Calculated properties

NaWSiBP4 (space group R3m) was studied in DFT-HSE06, where its calculated direct band gap equals 1.10 eV.
The (10-11) surface of Hf2AlN MAX phase (space group P63/mmc) was studied in DFT-r2SCAN, where its surface energy equals 1.86 J m⁻².
WC-type ZrSe (space group P-6m2) (no spin) was studied in DFT-r2SCAN, where its crystal density equals 7.02 g/cm^3, its E_coh per atom equals 5.66 eV per atom and its DOS at the Fermi level equals 0.081 per eV per atom.
Li3Ti3Ta5Ir8Si8 (space group R3m) was studied in DFT-r2SCAN, where its incompressibility equals 208 GPa.
KS9 (space group C2) was studied in r²SCAN+rVV10, where its magnetic moment per atom equals 0.00 Bohr magnetons per atom.
Within DFT-r2SCAN, the (101) face of HfNbBC (space group Cmcm) is found to have a surface energy of 2.35 J m⁻².
Zr5Bi3 (space group P63/mcm) was studied in r²SCAN+rVV10 (remark: the magnetic order is undecided), where its magnetic moment per atom equals 0.17 Bohr magnetons per atom.
Within DFT-r2SCAN, Mo6Ni16Si7 (space group Fm-3m) is found to have a crystal density of 8.45 g/cm^3, a ΔE vs. competing phases of 13 meV per atom, an E_coh per atom of 5.28 eV per atom and a DOS at the Fermi level of 0.78 per eV per atom.
Within QSGW with the vertex, SrZrN2 (space group R-3m) is found to have a bandgap Eg (QSGW + vertex) of 1.57 eV and a smallest direct gap in vertex-corrected quasiparticle self-consistent GW of 2.09 eV.
Within DFT-r2SCAN, Hf2CSb2 (space group P-3m1) is found to have a formation enthalpy of -0.68 eV per atom.
Within r²SCAN+rVV10, Cs2MgBr4 (space group I4/mmm) is found to have a V/N of 35.9 Å³ per atom.
Within DFT-r2SCAN, Ir2FeAl (space group Fm-3m) is found to have a V/N of 13.5 Å³ per atom.
Within r²SCAN+U, Ba4Cu3O6(CO3) (space group R3m) is found to have a calculated E_gap of 1.04 eV.
The (01-2) face of Sc4Cr5Re2O28 (space group P1) was studied in r²SCAN+rVV10 (remark: from the mean of two faces 0.3 eV apart; the crystal distorts in a learned potential), where its IE (semilocal DFT) equals 8.73 eV and its semi-local DFT electron affinity (EA) equals 6.17 eV.
Within DFT-r2SCAN, GaAsO4 (space group Pna21) is found to have a modulus of rigidity of 12 GPa and a Young's modulus of elasticity of 22 GPa.
K7SmIrTa7O24 (space group P1) was studied in r²SCANh, where its formation enthalpy equals -2.75 eV per atom.
Within DFT-r2SCAN, CaGeO3 (space group C2/c) is found to have a formation enthalpy of -2.52 eV per atom. Experiment gives CaGeO3 (triclinic, P-1) a formation enthalpy of -1285.3 kJ/mol (298 K).
Within r²SCAN+U+rVV10, Sm2CoHfO6 (space group P21/c) is found to have a V/N of 12.5 Å³ per atom.
NiSeS (space group Imma) was studied in DFT-r2SCAN, where its V/N equals 18.6 Å³ per atom.
Within DFT-r2SCAN, the (10-11) face of PtCu (space group P-6m2) is found to have a surface energy of 1.83 J m⁻².
Within DFT-r2SCAN, the (110) face of NiPtP6 (space group C2/m) is found to have a surface energy of 0.87 J m⁻².
Within r²SCAN+rVV10, Rb2Si4O9 (space group P31m) is found to have a ΔE vs. competing phases of 66 meV per atom.
The (0001) face of Ni7GaO12 (space group R3) was studied in DFT-r2SCAN, where its surface energy equals 1.01 J m⁻².
Within DFT-r2SCAN, Na3B3C20 (space group Pm-3n) is found to have a magnetic moment per atom of 0.00 Bohr magnetons per atom.